Calculated properties

Q: What does r²SCAN + Landauer transport give for the CsCl-type RuAl(110)/3.2 N atoms per nm²/CsCl-type RuAl(110) junction (listed from the bottom up, close-packed rows parallel) (remark: this method missed its lab check on sharp joins of pure metals; an idealized interface; it has moments that may be an artifact; a lower structure may exist)?
A: The RA is 0.459 fΩ m², the ⟨R⟩, average electron reflection probability is 38.4 % and the ballistic Landauer conductance per unit area is 0.8367 ×10¹⁵ S/m².

Q: What does LAK + Landauer transport give for the Pd3Si-terminated Fe2P-type Pd2Si(0001) / 2.8 O atoms per nm² / Pd3Si2-terminated Fe2P-type Pd2Si(0001) junction (listed from the bottom up, close-packed rows parallel, the two leads aligned) (remark: the same calculation in r2SCAN missed its lab check on sharp joins of pure metals; an idealized interface; may not be converged; a lower structure may exist)?
A: The RA is 1.99 fΩ m², the ⟨R⟩, average electron reflection probability is 48.8 % and the ballistic Landauer conductance per unit area is 0.2451 ×10¹⁵ S/m².

Q: What does LAK + Landauer transport give for the asymmetric 77° grain boundary (1 0 0)/(3 -2 6) in MnP-type NiSi (remark: the same calculation in r2SCAN missed its lab check on pure metals' clean boundaries; a form of nearly equal energy has another resistance; may not be converged)?
A: The RA is 2.41 fΩ m², the electron reflection coefficient R (mean), (1 0 0) side incidence is 61.0 %, the electron reflection coefficient R (mean), (3 -2 6) side incidence is 57.0 % and the ballistic Landauer conductance per unit area is 0.2452 ×10¹⁵ S/m².

Q: What does PBEsol + Landauer transport give for the contact between hcp Re(0001) (bottom) and fcc Rh(111) (top) (listed from the bottom up, strained by up to 1.3%, close-packed rows parallel) (remark: the same calculation in r2SCAN missed its lab check; an idealized interface)?
A: The RA is 1.22 fΩ m², the mean reflection coefficient for electrons arriving from the bottom Re layer is 64.8 %, the mean reflection coefficient for electrons arriving from the top Rh layer is 73.9 % and the ballistic Landauer conductance per unit area is 0.5675 ×10¹⁵ S/m².

Q: What does r²SCAN + Landauer transport give for the Rh2Si-terminated MnP-type RhSi(101) / 7.7 Cl atoms per nm² / Rh2Si-terminated MnP-type RhSi(101) junction (listed from the bottom up, close-packed rows parallel, the two leads twinned) (remark: this method missed its lab check on sharp joins of pure metals; an idealized interface; sensitive to the cell, as the crystal has few channels)?
A: The RA is 13.5 fΩ m², the ⟨R⟩, average electron reflection probability is 71.0 % and the ballistic Landauer conductance per unit area is 0.05276 ×10¹⁵ S/m².

Q: What does r²SCAN + Landauer transport give for the hcp Ru(0001) / D513 Cu2Al3(11-20) junction (listed from the bottom up, matched at 11:2 surface cells, strained by up to 2%, each crystal's close-packed rows turned from the last one's by 1°) (remark: this method missed its lab check on sharp joins of pure metals; an idealized interface)?
A: The RA is 3.28 fΩ m², the mean reflection coefficient for electrons arriving from the bottom Ru layer is 86.8 %, the average electron reflection probability on incidence from the upper Cu2Al3 is 59.2 % and the ballistic Landauer conductance per unit area is 0.2224 ×10¹⁵ S/m².

Q: What does PBEsol+SOC + Landauer transport give for the C11b WSi2 (1 0 -1)/(-3 3 -2) 83° asymmetric grain boundary (remark: the same calculation in r2SCAN missed its lab check on pure metals' clean boundaries; sensitive to the cell, as the crystal has few channels)?
A: The RA is 29.8 fΩ m², the electron reflection coefficient R (mean), (1 0 -1) side incidence is 81.9 %, the electron reflection coefficient R (mean), (-3 3 -2) side incidence is 80.5 % and the ballistic Landauer conductance per unit area is 0.02729 ×10¹⁵ S/m².

Q: What does PBEsol + Landauer transport give for the CsCl-type OsAl (1 2 1) planar fault (initial APB vector 1/2[1 -1 1], final vector ≈ [0.62 -0.62 0.62]) (remark: the same calculation in r2SCAN missed its lab check on pure metals' clean boundaries; it slid to another displacement vector as it relaxed)?
A: The RA is 1.25 fΩ m², the ⟨R⟩, average electron reflection probability is 63.4 % and the ballistic Landauer conductance per unit area is 0.5072 ×10¹⁵ S/m².

Task: estimate the r²SCAN + Landauer transport result for the Σ29 (520)[001] symmetric tilt grain boundary in fcc Al (remark: this method missed its lab check).
Answer: RA 0.366 fΩ m², ⟨R⟩, average electron reflection probability 34.3 % and ballistic Landauer conductance per unit area 0.9382 ×10¹⁵ S/m²

Q: What does r²SCAN + Landauer transport give for the fcc Ir(111) junction with an F areal density of 6.9 × 10¹⁸ m⁻² between the two Ir leads (listed from the bottom up, close-packed rows parallel, the two leads aligned) (remark: this method missed its lab check on sharp joins of pure metals; an idealized interface; a lower structure may exist)?
A: The RA is 0.820 fΩ m², the ⟨R⟩, average electron reflection probability is 60.8 % and the ballistic Landauer conductance per unit area is 0.7421 ×10¹⁵ S/m².

Q: What does PBEsol+SOC + Landauer transport give for the fcc Rh/fcc Ir (001) interface (listed from the bottom up, strained by up to 0.6%, close-packed rows parallel) (remark: the same calculation in r2SCAN missed its lab check; an idealized interface)?
A: The RA is 0.0847 fΩ m², the mean reflection coefficient for electrons arriving from the bottom Rh layer is 22.2 %, the mean reflection coefficient for electrons arriving from the top Ir layer is 7.79 % and the ballistic Landauer conductance per unit area is 1.769 ×10¹⁵ S/m².

Q: What does LDA + Landauer transport give for the bcc Mo(110)/Mo(110) interface with 44.5 × 10¹⁴ O atoms/cm² between the two sides (listed from the bottom up, close-packed rows parallel) (remark: the same calculation in r2SCAN missed its lab check on sharp joins of pure metals; an idealized interface; its magnetic state is unsure; a lower structure may exist)?
A: The RA is 6.26 fΩ m², the ⟨R⟩, average electron reflection probability is 88.3 % and the ballistic Landauer conductance per unit area is 0.1411 ×10¹⁵ S/m².

Task: estimate the PBEsol + Landauer transport result for the Σ17 (530)[001] symmetric tilt grain boundary in bcc Nb (remark: the same calculation in r2SCAN missed its lab check).
Answer: RA 0.536 fΩ m², ⟨R⟩, average electron reflection probability 50.6 % and ballistic Landauer conductance per unit area 0.9440 ×10¹⁵ S/m²

Q: What does r²SCAN + Landauer transport give for the asymmetric 43.2° grain boundary (5 -8 4)/(-10 -2 1) (Σ35) in L12 Ni3Si (remark: this method missed its lab check on pure metals' clean boundaries; may depend on the cell's size; a form of nearly equal energy has another resistance; without spin, though a magnetic state lies lower)?
A: The RA is 9.24 fΩ m², the electron reflection coefficient R (mean), (5 -8 4) side incidence is 74.7 %, the electron reflection coefficient R (mean), (-10 -2 1) side incidence is 72.9 % and the ballistic Landauer conductance per unit area is 0.07988 ×10¹⁵ S/m².

Task: estimate the PBEsol + Landauer transport result for the (31-44) twin grain boundary in hcp zirconium (remark: the same calculation in r2SCAN missed its lab check; a lower structure may exist; may depend on the cell's size).
Answer: RA 2.79 fΩ m², ⟨R⟩, average electron reflection probability 60.5 % and ballistic Landauer conductance per unit area 0.2165 ×10¹⁵ S/m²

Q: What does LAK + Landauer transport give for the Σ5 (310) twin boundary in B20 CoSi (remark: the same calculation in r2SCAN missed its lab check on pure metals' clean boundaries; sensitive to the cell, as the crystal has few channels; may not be converged)?
A: The RA is 38.1 fΩ m², the ⟨R⟩, average electron reflection probability is 68.7 % and the ballistic Landauer conductance per unit area is 0.01805 ×10¹⁵ S/m².